Calculated properties

| crystal | symmetry | case | functional | remark | calculated energy gap [eV] |
|---|---|---|---|---|---|
| Hf2ZrCo | Cmc21, #36 | -2.4% uniaxial strain along [100] | HSE06 | - | 0.00 |
| MnZn3Te4 | R3m, #160 | spins parallel | TPSSh | - | 1.52 |
| CsKI2O6 | Pm, #6 | +0.75% biaxial strain in the (001) plane | HSE06 | - | 4.29 |
| Co2NiIr2Al5 | P-1, #2 | P-1 order | r²SCAN | - | 0.00 |
| C6H8N3O5Re | P-1 | at 2 GPa | r2SCAN+rVV10 | - | 3.36 |
| Pb5Se4Te | P3m1 | - | HSE06 | - | 1.18 |
| beta-Zn2V2O7 | - | +3.6% shear strain between [010] and [100] | HSE06 | - | 3.91 |
| Ta4V5 | P-3m1, #164 | - | HSE06 | doubtful: it relaxed to a cell whose proportions differ from the given one's by over 8% | 0.00 |